Simulation summary

Q: What does r2SCAN+rVV10 give for Co2PoI5 (P1)?
A: The volume is 31 Å³ per atom.

Q: What does r2SCAN meta-GGA give for Rb2LiMoCl6 (P-6m2)?
A: The largest atomic moment is 1.71 μB and the magnetisation is 0.00 T.

Q: What does r2SCAN+rVV10 give for K2P4S11 (P1)?
A: The density is 2.28 g/cm³, the energy above competing phases is 34 meV/atom and the cohesive energy is 3.44 eV/atom.

Task: estimate the r2SCAN meta-GGA result for Y2NiO4 (I4/mmm).
Answer: largest atomic moment 1.48 μB, magnetisation 0.00 T and lead of parallel spins over the best other order -248 meV per magnetic atom

Q: What does r2SCAN+rVV10 give for GaSi6P (I-4)?
A: The formation energy is 0.0 eV per atom.

Q: What does r2SCAN meta-GGA give for Zr3Ti2Cu3 (P63/mcm)?
A: The density is 6.77 g/cm³, the energy above competing phases is 35 meV/atom, the cohesive energy is 4.86 eV/atom and the states at Fermi level is 1.09 per eV per atom.

Q: What does r2SCAN meta-GGA give for Ba3Fe7O12(BO3) (R3)?
A: The magnetic moment is 0.2 μB per atom.

Task: estimate the r2SCAN+rVV10 result for KCrCl2 (C2/m).
Answer: magnetic moment 0.0 μB per atom